crystal; symmetry; case; method; remark; result
WV₃Se₈; Cm, No. 8; sheet, 2L; DFT-LDA; doubtful; spin polarisation near the Fermi level 2.72 %
Ba₃SrPt; R3̄m, No. 166; Eu_{Sr}, site fraction 1/7; DFT (PBEsol); -; "spin polarisation near the Fermi level 9.10 %; net spin moment of the cell 7.456 μB; largest spin moment on one atom 7.224 μB"
Sc₄AgCu; P4/mmm, No. 123; Pt_{Cu}, site fraction 1/4; DFT (r2SCAN); -; "spin polarisation near the Fermi level 14.28 %; largest spin moment on one atom 0.543 μB"
cubic BaFeO₃; -; K_{Ba}, site fraction 1/8; DFT (PBEsol); doubtful; spin polarisation near the Fermi level -16.65 %
CrRu5Si4; P4/mmm; -; MS0; "not the ground state; doubtful"; spin polarisation near the Fermi level 40.88 %
CoNi2Al2; -; (10-11) film, about 9 Å thick (on the ordered crystal's own axes); HSE12s; doubtful; spin polarisation near the Fermi level 29.54 %
RuIr2Co; I4/mmm; (100) surface, 7.5 Å film; vdW-DF2; doubtful: the cells may be in different spin or electronic states, so their differences needn't come from the stated change; "spin polarisation near the Fermi level -2.02 %; largest spin moment on one atom 1.140 μB"
MgY₂MnB; P4/mmm, No. 123; -; DFT (r2SCAN); -; "spin polarisation near the Fermi level -22.03 %; shear modulus (Hill average) 50.54 GPa; Young's modulus (Hill average) 120.2 GPa; elastic constant C11 162.8 GPa; elastic constant C12 8.46 GPa; elastic constant C13 20.98 GPa"